{"formula": "Hf4MnPd", "sg": "P4/mmm", "xc": "r²SCAN", "μ_0M [T]": 0.37, "spin polarization P at the Fermi energy [%]": -17}
{"formula": "V6O11F", "sg": "Pm", "xc": "r2SCAN+U", "μ_0M [T]": 0.45}
{"formula": "Rb2LiNiF6", "sg": "I4/mmm", "xc": "r2SCAN+U", "μ_0M [T]": 0.086}
{"formula": "CaInPuCl6", "sg": "P-31c", "xc": "r2SCAN+rVV10", "μ_0M [T]": 0.20}
{"formula": "Y2PdIn3", "sg": "Pmm2", "xc": "r²SCAN", "μ_0M [T]": 0.019, "spin polarization P at the Fermi energy [%]": 13}
{"formula": "Cs2LiMnBr6", "sg": "P-3m1", "xc": "r2SCAN+U+rVV10", "μ_0M [T]": 0.15, "spin polarization P at the Fermi energy [%]": 100}
{"formula": "Mn5Ti3O16", "sg": "Cm", "xc": "r2SCAN+U", "μ_0M [T]": 0.14}
{"formula": "LiPuO3", "sg": "Pnma", "xc": "r2SCAN+U", "μ_0M [T]": 0.55}
{"formula": "Ac3Mg2TcO9", "sg": "P-3m1", "xc": "r²SCAN", "μ_0M [T]": 0.12, "spin polarization P at the Fermi energy [%]": 100}
{"formula": "MnOAt2", "sg": "C2/m", "xc": "r2SCAN+U+rVV10", "μ_0M [T]": 0.39, "spin polarization P at the Fermi energy [%]": 7}
{"formula": "NaCdPuCl6", "sg": "P-31c", "xc": "r2SCAN+U", "μ_0M [T]": 0.23}
{"formula": "Ti3PoCl7", "sg": "P3m1", "xc": "r2SCAN+U+rVV10", "μ_0M [T]": 0.12}